Computed values

Q: What does rev-vdW-DF2 give for RuH(PF3)2 on Al/Ru-terminated RuAl(110) (remark: some starts fell apart, so it may be short-lived)?
A: The shortest Ru–Al bond length between adsorbate and surface is 2.41 Å, the shortest ruthenium-ruthenium bond from adsorbate to surface is 2.69 Å, the shortest P–Ru bond length between adsorbate and surface is 2.16 Å, the shortest H–Ru bond length between adsorbate and surface is 1.89 Å, the maximum Ru-P bond length within the adsorbate is 2.81 Å and the maximum F-P bond length within the adsorbate is 1.65 Å.